Simulation summary

r2SCAN run on Mn4Ir2TlTe2 in I4/mmm finished: volume = 21.4 Å³ per atom
PBEsol+U+V run on NaFeO2 in I-42d, element: Fe finished: mean U by linear response = 6.11 eV, mean V to the ligands by linear response = 1.39 eV, d share of the valence-band top by PBEsol+U+V = 14 %
r2SCAN run on MnNiZn in P4/mmm finished: density = 7.74 g/cm³, energy above competing phases = 35 meV/atom, cohesive energy = 3.32 eV/atom, states at Fermi level = 0.46 per eV per atom
r2SCAN run on Co5Si2 in P-3m1 finished: volume = 11.1 Å³ per atom
r2SCAN run on BaMgSiO4 in I-4 finished: magnetic moment = 0.00 μB per atom
PBEsol+DMFT at 600 K with a fixed double counting, paramagnetic run on MnFeCo2 in Fm-3m, double counting: fixed, kelvin: 600 finished: paramagnet's gap by DMFT = 0.0 eV, paramagnet's largest lasting local moment along one axis by DMFT = 3.3 μB, largest instantaneous local moment along one axis by DMFT = 3.50 μB
r2SCAN run on Cr3O2 in Cccm finished: density = 4.89 g/cm³, energy above competing phases = 452 meV/atom, cohesive energy = 4.39 eV/atom, states at Fermi level = 0.11 per eV per atom
r2SCAN run on Sr3AlO4F in I4/mcm finished: strain at the best match to Si(001) that keeps its symmetry = 14.0 %, smallest cell that fits Si(001) within 2% = 237 Å², strain at the best simple match to Si(001) that keeps its symmetry = 14.0 %, strain at the best simple match to Si(001) = 14.0 %
r2SCAN run on LaCoMnO6 in P312 (remark: the magnetic order is undecided) finished: magnetic moment = 0.11 μB per atom
r2SCAN run on Mn2AsP in P-6m2 finished: volume = 15.6 Å³ per atom
r2SCAN run on Mg2NiCo2Se5 in I-4m2 finished: density = 4.50 g/cm³, cohesive energy = 3.73 eV/atom, states at Fermi level = 0.109 per eV per atom
r2SCAN run on Fe5Co4Rh in P4/mmm finished: strain at the best simple match to MgAl2O4(001) that keeps its symmetry = 0.2 %
r2SCAN run on Na2Mn8O9 in I-4m2 finished: volume = 12.8 Å³ per atom
r2SCAN run on Mn2Ni3Ge in P4/mmm finished: calculated band gap = 0.00 eV
r²SCAN+rVV10 run on MnBiAsO in P4/nmm finished: density = 8.21 g/cm³, energy above competing phases = 263 meV/atom, cohesive energy = 3.72 eV/atom
PBEsol+DMFT at 600 K with a fixed double counting run on LaMnSiF in P4/nmm, double counting: fixed, kelvin: 600 finished: magnetic ions' share of the states at the poorer edge of the gap by DMFT, taken as 0 if there is no gap or a wide band sets it = 0.0 %